Computed values

A surface Cu atom (bonded to 12 Cu; 1.7 Å below the surface's top heavy atom; one of 16 alike) of pristine Cu(100) was studied in RPBE ΔSCF on r2SCAN+rVV10 geometries, where its EB(Cu 2p3/2) (EF = 0, calibrated to one experimental line) equals 932.77 eV and its binding energy offset of the copper 2p3/2 photoemission peak from the substrate's own peak equals -0.04 eV.